Computed values

Calculations on Cr on Sr's site in Sr5SeS4 in C2/m (site 4i at 0.2 0 0.8, in the growth that favours it most) with r2SCAN+rVV10 with HSE06 band edges yield a defect formation energy of the +3 charge state for EF at the valence band edge of 0.40 eV, a defect formation energy of the +2 charge state for EF at the valence band edge of 0.29 eV, a defect formation energy of the +1 charge state for EF at the valence band edge of -0.19 eV, a defect formation energy of the 0 charge state for EF at the valence band edge of 1.38 eV and a defect formation energy of the -1 charge state for EF at the valence band edge of 3.97 eV.